Calculated properties

compound, system, method, remark, lower limit of log_10[R_uptake(Cu(111))/R_uptake(Si2N2O)] at 150 °C, lower limit of log_10[R_uptake(Cu(111))/R_uptake(Si2N2O)] at 250 °C, lower limit of log_10[R_uptake(Cu(111))/R_uptake(Si2N2O)] at 350 °C, "upper limit of the common logarithm of the uptake rate on Cu(111) divided by that on Si2N2O, 150 °C", "upper limit of the common logarithm of the uptake rate on Cu(111) divided by that on Si2N2O, 250 °C", "upper limit of the common logarithm of the uptake rate on Cu(111) divided by that on Si2N2O, 350 °C"
"bare Cu(111) versus amorphous Si2N2O with 1.7 NH2, 3.4 OH and 3.4 NH per nm²", "initial uptake of HfCl4 after the inhibitor (dimethylamino)trimethylsilane (100 Pa; a layer with a one-molecule gap in each cell wherever it stays), precursor supplied at 10 Pa", transition-state theory on rev-vdW-DF2//r2SCAN+rVV10 (no better than guessing on published processes), "this method missed its lab check on sticking probabilities; first steps on ideal surfaces, not a film's selectivity; one patch of a glass that a learned potential made; the limits are for a further step that takes 1 s or no time; the slab has a lower form; this approach missed its lab check on selectivity", -6.1, -7.1, -7.8, 2.7, 3.1, 3.2